DFT results

hafnium solute at the Σ9 (114)[1-10] coincidence-site-lattice symmetric tilt boundary in bcc molybdenum, one segregated atom for every 0.84 nm² of boundary
functional: DFT (PBEsol)
remark: the same calculation in r2SCAN missed its lab check
minimum segregation energy over all sites, relative to a substitutional site in bulk Mo (negative if bound): -1.21 eV

Pt segregant at the Ti-terminated Mo(110)/TiN(111) coincidence interface, A = 0.98 nm² per solute, coincidence lattice of 14:13 surface meshes, azimuthal rotation 0.8°, TiN strained by 0.2% and -2.7%
functional: r2SCAN meta-GGA
remark: not checked against measurements; an idealized interface, with no sites tried inside the TiN
minimum segregation energy over all sites, relative to a substitutional site in bulk Mo (negative if bound): -1.01 eV